First-principles data

[GGA-PBEsol] Pb2ZnTe3 [#71]: calculated band gap = 0.00 eV
[GGA-PBEsol] ZrCu8 [#139], on the lattice of ZrPt8: DOS within ~0.2 eV of EF = 0.705 states/eV per atom
[PET-OMat-S+D3(BJ) (machine-learned potential)] GeCl2Br2 [#15], at 3 GPa: volume = 25.9 Å³ per atom
[vdW-DF2] Mo3VS8 [#187], +1.5% biaxial strain in the (0001) plane: volume = 20.6 Å³ per atom
[r2SCAN meta-GGA] Tl3Ga5C6 [#6]: volume = 15.6 Å³ per atom
[GGA-PBEsol] Sr3NiAs2O9 [P-3m1], on the lattice of Sr3NiSb2O9: DOS within ~0.4 eV of EF = 0.421 states/eV per atom, spin polarization near the Fermi level = -52.95 %, maximum local spin moment = 1.580 μB
[GGA-PBEsol] IrCoZn2 [#123] (remark: doubtful: it relaxed to a cell whose proportions differ from the given one's by over 8%): volume = 12.5 Å³ per atom
[r2SCAN meta-GGA] CuNiV2O7 [#5]: net magnetic moment μ = 0.00 μ_B/atom
[r2SCAN meta-GGA] Pb2SnCdTe4 [#166]: calculated density = 7.387 g/cm³, mean nearest-neighbour distance = 3.160 Å, lattice parameter along the a axis = 4.515 Å, cell length c = 44.16 Å, Cd-site bond length averaged over the 6 nearest neighbours = 3.083 Å
[GGA-PBEsol] Zn2HfPbO6 [#146]: calculated minimum direct energy gap = 1.026 eV
[r2SCAN meta-GGA] CaCoSb2 [#129], at 4 GPa (remark: doubtful): volume = 21.9 Å³ per atom
[r2SCAN meta-GGA] AlIn2Sb3 [#44], +2% uniaxial strain along [100]: volume = 27.3 Å³ per atom
[r2SCAN meta-GGA] Sc2Mn2Ga2C [C2/m]: DOS within ~0.2 eV of EF = 0.490 states/eV per atom
[WC] HfTiBr6 [#225] (remark: not the ground state; doubtful: it includes the strain energy of another functional's geometry): ΔEf = -1.26 eV/atom
[GGA-PBEsol] La2Pd3Au4 [Fmmm], -1% biaxial strain in the (100) plane: DOS within ~0.2 eV of EF = 0.394 states/eV per atom, energy relative to the unstrained structure = 3.131 meV atom⁻¹, average of the two in-plane principal stresses (tension taken as positive) = -2.568 GPa
[HSE06 hybrid DFT] Pd2Cu13 [#2]: calculated band gap = 0.00 eV